Formula & Space group & Theory & Average linear CTE at room temperature (r2SCAN) [ppm/K] & Linear thermal expansivity α averaged from 300 K to 1000 K using the r2SCAN meta-GGA [ppm/K] & Average Grüneisen parameter at room temperature (r2SCAN) & Constant-volume thermal pressure coefficient at room temperature from the r2SCAN functional [MPa/K] & lab value \\
\hline
ScTi3N4 & Cmmm & r²SCAN, quasi-harmonic to first order & 7.3 & 8.94 & 1.86 & 5.82 & - \\
CaScO(BO3) & Pnma & r²SCAN, quasi-harmonic to first order & 9.8 & 11.3 & 1.398 & 3.42 & - \\
FeCuAl & P4/nmm & r²SCAN, quasi-harmonic to first order & 13.6 & 14.6 & 1.83 & 5.62 & - \\
CdGa$_4$As$_4$S & R3m & r²SCAN, quasi-harmonic to first order & 6.1 & 6.7 & 0.76 & 1.26 & - \\
lithium triniobate (LiNb$_3$O$_8$) & P2$_1$/c & r²SCAN, quasi-harmonic to first order & 10.1 & 11.6 & 1.14 & 3.06 & - \\
ordered ZnSe$_{0.5}$S$_{0.5}$ & P$\bar{4}$m2 & r²SCAN, quasi-harmonic to first order & 7.7 & 8.3 & 0.89 & 1.62 & - \\
praseodymium aluminate (PrAlO$_3$) & R$\bar{3}$c & r²SCAN, quasi-harmonic to first order & 8.1 & 9.7 & 1.70 & 4.83 & - \\
Al$_6$MoO$_{12}$ & R$\bar{3}$ & r²SCAN, quasi-harmonic to first order & 7.5 & 9.4 & 1.68 & 5.24 & - \\
B1 barium oxide & - & r²SCAN, quasi-harmonic to first order & 15.2 & 15.7 & 1.86 & 3.39 & linear thermal expansion coefficient 17.8 10⁻⁶/K (cubic), Grüneisen parameter 1.555 (rock salt, 280 K) \\
Cr$_4$GeS$_8$ & F$\bar{4}$3m & r²SCAN, quasi-harmonic to first order & 9.7 & 10.6 & 0.917 & 1.79 & - \\
Sc$_4$TiS$_8$ & R$\bar{3}$m & r²SCAN, quasi-harmonic to first order & 18.0 & 18.8 & 1.77 & 3.21 & - \\
Hg$_3$BeSe$_4$ & I$\bar{4}$2m & r²SCAN, quasi-harmonic to first order & 7.1 & 7.8 & 0.78 & 1.17 & - \\